formula; space group; theory; remark; formation energy per atom [eV/atom]
Sr2IrBiO6; P-1; DFT-PBEsol; not the ground state; -1.79
BaSrTiSe4; P21/m, No. 11; optB88-vdW; -; -1.77
Mg2NH; R-3m, No. 166; DFT-r2SCAN; -; -0.64
Sr2MgSb2; Cmc21, No. 36; r²SCAN+SOC; -; -1.13
CaPtAu2; P4/mmm, No. 123; r²SCAN+SOC; -; -0.59
LaCuZn2; R3m; vdW-DF-C09; -; -0.22
CdSnGeO5; C2/c, No. 15; DFT-r2SCAN; -; -1.73
CdSnSeO6; P312, No. 149; LAK; -; -1.29
Ba3InO; Pm-3m; DFT (LDA); -; -1.37
Zr2CAs; R3m, No. 160; DFT-r2SCAN; -; -1.12
SnPb3S2Se2; Cm, No. 8; DFT-PBEsol; -; -0.52
ZrAg2In4; P4/mmm, No. 123; DFT (LDA); -; -0.18